Calculated properties

formula; space group; functional; remark; incompressibility [GPa]
Al1 Ba2 O6 Os1; #225; r²SCAN; not the ground state; 180